r2SCAN meta-GGA predicts that Al14 N18 Si3 (P3m1, No. 156) has a mean atomic volume of 10 Å3/atom.

r2SCAN+rVV10 gives Ca3 Ge1 S1 Se3 (P2_1, No. 4) a crystallographic density Dx of 3.84 g cm⁻³ and a cohesive energy of 4.56 eV per atom.

r2SCAN+rVV10 gives Sc5 Se4 Te4 (P2/m, No. 10) a mean atomic volume of 27 Å3/atom.

HSE06 hybrid DFT gives Na4P2S6 (C2/m) a computed band gap of 3.9 eV.

DFT (PBEsol) gives Ac1 Ra1 S2 (R-3m, No. 166) a magnetization M of 0.0 Bohr magnetons per atom.

r2SCAN+rVV10 gives NiAs-type titanium monotelluride (P6_3/mmc, No. 194) (no spin) a crystallographic density Dx of 6.92 g cm⁻³, a cohesive energy of 4.43 eV per atom and a D(EF) of 0.765 per eV per atom.

Experiment gives NiSeO4 (Cmcm) a density of 4.808 g/cm³ (NiSO4 type, 298 K, X-ray density, X-ray powder diffraction). r2SCAN+rVV10 predicts that nickel selenate (NiSeO4) (Cmcm, No. 63) has a crystallographic density Dx of 4.91 g cm⁻³, a formation energy ΔEcp relative to the most competing phases of -53 meV per atom and a cohesive energy of 4.10 eV per atom.

HSE06 hybrid DFT predicts that Ca8 Cu7 F32 Pb1 (Cmmm, No. 65) has a mean atomic volume of 13 Å3/atom.